Fe3As (space group P63/mmc, #194) / HSE06 / V/N: 13 Å³ per atom
RuCoYGe2 (space group I-4m2, #119) / LAK / density of states N(E) averaged over approximately E_F ± 0.2 eV: 0.391 states/eV per atom
Sc6S (space group P-31m, #162) / LDA / density of states N(E) averaged over approximately E_F ± 0.2 eV: 1.397 states/eV per atom
HfSSe (space group C2/m), at 6 GPa / r²SCAN+D3(BJ) / V/N: 21 Å³ per atom
Ca3Sr2Ba (space group P4/mmm, #123), (100)-plane biaxial strain: -2% / HSE06 / V/N: 52 Å³ per atom
Ni2MnSb (space group P4/mmm, #123) / PBEsol (remark: doubtful: it relaxed to a cell whose proportions differ from the given one's by over 8%) / theoretical VBM–CBM gap: 0.0 eV
Sn2La2ZnMg (space group Immm, #71) / SOGGA / density of states N(E) averaged over approximately E_F ± 0.2 eV: 0.520 states/eV per atom
SnNbTiS6 (space group P-31c, #163) / HSE06+D3(BJ) (remark: doubtful: the average over energy may be far from the value at the Fermi level itself, and can even change the other way) / density of states N(E) averaged over approximately E_F ± 0.4 eV: 0.172 states/eV per atom
Fe4Pd3Pt (space group I4/mmm, #139), ferromagnetic configuration / rMS-RPBEl / density of states N(E) averaged over approximately E_F ± 0.4 eV: 0.634 states/eV per atom / spin polarisation near the Fermi level: -49.40 % / maximum local spin moment: 3.054 Bohr magnetons
ordered Cd0.5Mg0.5S (space group I-42d, #122) / HSE06 / electron band mass: 0.24 m_e
Ag3InSnBi (space group R3) / LDA (remark: doubtful: it includes the strain energy of another functional's geometry) / E_form: 0.1 eV per atom
KRb2I3Br6 (space group C2/m, #12) / LDA (remark: doubtful: it includes the strain energy of another functional's geometry) / E_form: -1.2 eV per atom
ordered Sn0.6Si0.4 (space group R-3m, #166), (0001)-plane biaxial strain: -1% / MACE-MPA-0 (machine-learned potential) / strain energy: 1.758 meV atom⁻¹ / mean in-plane stress (negative in compression): -0.992 GPa
C5H5ClISb (space group P21/m) / rVV10 / hole effective mass (harmonic mean over directions): 0.828 m_e
C4H10N2S4 (space group P21/c), at 2 GPa / HSE06+D3(BJ) / theoretical VBM–CBM gap: 1.1 eV
Ti2NiAl3 (space group Cmmm) / r²SCAN / density ρ: 4.446 g/cc / mean nearest-neighbour (NN) spacing: 2.685 Å / unit cell dimension a: 3.791 Å / cell parameter along the b axis: 11.84 Å / lattice parameter c: 3.919 Å / mean Ni-site bond distance (CN = 12): 2.714 Å